First-principles data

RuCo2Si6 [Immm] was studied in PBEsol, where its distance from Ru to its farthest first-shell neighbor equals 2.434 Å.
Within PBE, RuCo3Si8 [C2/m] (at 20 GPa) is found to have a distance from Ru to its farthest first-shell neighbor of 2.399 Å and a dilatation ΔV/V of -8.761 %.